Simulation summary

a-InGaZnO₄ at a low density of 4.75 g/cm³, O atom (bonded to 2 Ga and 1 Zn; 3.04 Å from the defect) at an O vacancy (charge 0; the missing O was bonded to 1 In, 1 Ga and 1 Zn; nearest metals Ga at 1.5 Å, In at 1.9 Å, Zn at 2.2 Å, Ga at 3.3 Å and Ga at 3.4 Å)
functional: r2SCAN meta-GGA
remark: such values missed their lab check; a learned potential made the glass
quadrupole coupling C_Q of ¹⁷O: 5.44 MHz
field-gradient asymmetry η: 0.77